First-principles data

We ran hybrid DFT (HSE06) on Ti₁₂CO₃N₂ [Cmm2] (under 10 GPa pressure) and found that its density of states within about 0.4 eV of the Fermi level is 0.352 states/eV per atom.
We ran optPBE-vdW on Cu₃Mo₁₃ [Amm2] and found that its density of states within about 0.4 eV of the Fermi level is 0.825 states/eV per atom.
We ran DFT (r2SCAN) on UAuSb2 [P4/nmm] (+3% biaxial strain in the (001) plane, other dimensions held) and found that its density of states within about 0.4 eV of the Fermi level is 0.802 states/eV per atom and its largest spin moment on one atom is 2.508 μB.
We ran DFT (LDA) on HfFe6Ge4Si2 [P6/mmm] (remark: doubtful) and found that its density of states within about 0.4 eV of the Fermi level is 0.945 states/eV per atom and its largest spin moment on one atom is 1.239 μB.